First-principles data

* Ca4Bi4O8IBr2Cl in P1: HSE06 mean nearest-neighbour (NN) distance of chlorine for a coordination number of 22 3.783 Å